Computed values

r2SCAN meta-GGA predicts that Ag₄SF₄ (space group #12) has an average volume per atom of 16.0 Å³/atom.